With r²SCAN, we obtain for NpSi3 in P4/mmm ((001)-plane biaxial strain: +2.4%, cell clamped out of plane) a density of electronic states g(E) within roughly 0.4 eV on either side of the Fermi level of 0.670 states/eV per atom, a max. atomic spin moment m_s of 3.051 Bohr magnetons, a strain energy per atom of 13.99 meV/atom and a mean in-plane normal stress in the tension-positive convention of 5.487 GPa. With r²SCAN+D3(BJ), we obtain for Pt3TiTeSe7 in Cm (+1.6% biaxial strain in the (001) plane) a density of electronic states g(E) within roughly 0.4 eV on either side of the Fermi level of 0.171 states/eV per atom, a strain energy per atom of 2.484 meV/atom and a mean in-plane normal stress in the tension-positive convention of 1.171 GPa. Calculations on Hf2Nb3CrN6 in P3m1 with HSE yield a density of electronic states g(E) within roughly 0.4 eV on either side of the Fermi level of 0.289 states/eV per atom, a spin polarisation near the Fermi level of -11.87 % and a max. atomic spin moment m_s of 2.418 Bohr magnetons. Calculations on Ti4RuFe3 in I4/mmm (I4/mmm order with 42% unlike pairs) with MS-PBEl yield a density of electronic states g(E) within roughly 0.4 eV on either side of the Fermi level of 0.261 states/eV per atom.